Task: estimate the PBEsol result for ordered Hf0.25Zr0.75O2 in P-4m2, No. 115.
Answer: low-frequency dielectric constant 54.7

Q: What does PBEsol give for Ga4AlAsN6 in R3, No. 146?
A: The low-frequency dielectric constant is 19.8.

Task: estimate the PBEsol result for orthorhombic BeSiN2 in Pna21, No. 33 (under uniaxial strain of -1.6% in the [010] direction).
Answer: low-frequency dielectric constant 8.6

Task: estimate the PBEsol result for LiAl2NbO6 in R3, No. 146.
Answer: low-frequency dielectric constant 15.0

Q: What does PBEsol give for Na3VSSe3 in R3m?
A: The low-frequency dielectric constant is 3.5.

Q: What does PBEsol give for NaIrS2 in P-3m1, No. 164 (remark: doubtful)?
A: The low-frequency dielectric constant is 12.3.

Task: estimate the PBEsol result for MgZn2O3 in I-4m2, No. 119 (+2% (110) biaxial strain) (remark: doubtful).
Answer: low-frequency dielectric constant 8.5

Q: What does PBEsol give for LiTlGeF6 in F-43m, No. 216?
A: The low-frequency dielectric constant is 15.9.

Task: estimate the PBEsol result for ordered Na0.5Li0.5NbTe2 in P-3m1, No. 164 (remark: doubtful).
Answer: low-frequency dielectric constant 17.9

Task: estimate the PBEsol result for rhombohedral KNbO3 ((10-10) plane strained biaxially by +2%, remaining dimensions unchanged).
Answer: low-frequency dielectric constant 28.9
Experiment gives unstrained KNbO3 (Amm2) a static permittivity of 700 (293 K, approximate value).

Q: What does PBEsol give for hexagonal La2O3 in P-3m1?
A: The low-frequency dielectric constant is 26.2.
In experiments on La2O3 (P-3m1), the static permittivity is 30 (hexagonal).

Q: What does PBEsol give for vacancy-ordered double perovskite Rb2PtCl6 in Fm-3m, No. 225 (-0.5% (001) biaxial strain)?
A: The low-frequency dielectric constant is 6.4.

Q: What does PBEsol give for B6Sb in R-3m (on the lattice of B6As)?
A: The low-frequency dielectric constant is 9.3.

Task: estimate the PBEsol result for ordered AlP0.5As0.5 in Pmn21, No. 31 (under uniaxial strain of +2.4% in the [010] direction).
Answer: low-frequency dielectric constant 11.3

Q: What does PBEsol give for C12H30I4N2 in C2/m, No. 12 (at p = 1.5 GPa)?
A: The low-frequency dielectric constant is 6.9.

Task: estimate the r2SCAN result for ULa2O6 in P-3m1.
Answer: low-frequency dielectric constant 24.6

Q: What does PBEsol give for TiSiO4 in Cmmm, No. 65 (with the lattice vectors of GeSiO4) (remark: doubtful)?
A: The low-frequency dielectric constant is 41.5.
Experimentally, Ti0.5Si0.5O2 (alloy) has a static permittivity of 23 (sol-gel film calcined at 600 C, 0.5 kHz to 13 MHz, approximate).

Task: estimate the PBEsol result for 21H-SiC.
Answer: low-frequency dielectric constant 10.6
When SiC (phase not stated, 6-layer polytype) is measured, the static permittivity is 9.7 (given for both 3C and 6H polytypes).

Task: estimate the PBEsol result for ordered Zr0.5Ti0.5PdSi in P-4m2, No. 115 (remark: doubtful).
Answer: low-frequency dielectric constant 24.2

Task: estimate the N12 result for Sc2In3YN6 in P3m1, No. 156.
Answer: low-frequency dielectric constant 50.1

Q: What does PBEsol give for YLiO2 in P63/mmc, No. 194?
A: The low-frequency dielectric constant is 20.0.

Task: estimate the PBEsol result for PbBi2HfO6 in R3, No. 146.
Answer: low-frequency dielectric constant 43.0

Task: estimate the PBEsol result for In2Al3PAs4 in Imm2 (remark: doubtful).
Answer: low-frequency dielectric constant 13.4

Q: What does PBEsol give for GeSiO3 in P2/c, No. 13?
A: The low-frequency dielectric constant is 10.0.

Q: What does PBEsol give for ordered KGaI0.5Br2.5 in P1, No. 1 (remark: doubtful)?
A: The low-frequency dielectric constant is 13.8.

Q: What does r2SCAN give for rutile MgF2 in P42/mnm, No. 136 (+2% (110) biaxial strain)?
A: The low-frequency dielectric constant is 5.4.
In the lab, unstrained MgF2 (P42/mnm) shows a static permittivity of 5 (bulk value).

Q: What does PBEsol give for NaC9H7O7 in P-1, No. 2 (under uniaxial strain of -1% in the [001] direction)?
A: The low-frequency dielectric constant is 4.7.

Q: What does r²SCAN+D3(BJ) give for RbIrS2 in P-3m1, No. 164?
A: The low-frequency dielectric constant is 9.6.

Task: estimate the r2SCAN result for Al2O3 in Pbca.
Answer: low-frequency dielectric constant 10.8
In the lab, Al2O3 (phase not stated) shows a static permittivity of 10 (approximate).

Task: estimate the PBEsol result for BaHOI in P63mc, No. 186.
Answer: low-frequency dielectric constant 7.7

Task: estimate the SG4 result for Cd2SnO4 in Fddd, No. 70 (remark: doubtful).
Answer: low-frequency dielectric constant 18.1

Q: What does r2SCAN give for δ-VPO5 (ε = +2% along [001], all other strain components zero)?
A: The low-frequency dielectric constant is 11.2.